Calculated properties

According to r²SCAN+rVV10, orthorhombic K$_{2}$ZnH$_{2}$Te (No. 59) has a shear modulus G of 9 GPa and a tensile modulus of 23 GPa.
According to r²SCAN+rVV10, triclinic LiGdHg$_{22}$Cd$_{8}$S$_{32}$ (No. 1) has an average volume per atom of 25.4 Å³ per atom.
According to DFT-r2SCAN, the (0001) facet of hexagonal KTiW$_{3}$Si$_{8}$N$_{16}$ (No. 187) has a WF of 0.89 eV.
At the DFT-r2SCAN level, orthorhombic tantalum iridium germanide (TaIr$_{4}$Ge) (No. 21) shows a net magnetic moment μ of 0.00 μB/atom.
At the DFT-r2SCAN level, cubic Mg-W-Os-Zn compound MgWOsZn (No. 216) shows a shear modulus G of 73 GPa and a tensile modulus of 197 GPa.
According to r²SCAN+U+rVV10, trigonal mercury nickel fluoride (Hg$_{2}$NiF$_{6}$) (No. 147) has a maximum atomic magnetic moment μ$_{max}$ of 1.75 Bohr magnetons, a net magnetization of 0.00 T and an energy of the lowest non-ferromagnetic order relative to the ferromagnetic state of -1 meV per magnetic atom.
At the r²SCAN+rVV10 level, monoclinic KNaAl$_{2}$Te$_{2}$Se$_{2}$ (No. 15) shows an enthalpy of formation of -1.06 eV per atom.
At the DFT-r2SCAN level, Y2SnSb (Cmcm) shows an enthalpy of formation of -1.11 eV per atom.
At the DFT-r2SCAN level, K2Mg4TiF14 (C2/m) shows a net magnetic moment μ of 0.00 μB/atom.
According to DFT (LDA), orthorhombic Zr-Ir-Hg compound ZrIrHg (No. 63) has an enthalpy of formation of -0.51 eV per atom.
At the DFT-r2SCAN level, monoclinic gallium(III) sulfide shows a hydrogenic donor ionization energy E$_{D}$ of 52.6 meV, a hydrogenic donor radius of 15.0 Å and a static relative permittivity ε$_{r}$ screening a point charge of 9.2.
At the DFT-HSE06 level, rhombohedral Sc$_{2}$Hf$_{3}$Co$_{3}$Cu$_{2}$Sn$_{2}$Sb$_{3}$ (No. 160) shows a calculated band gap of 0.69 eV.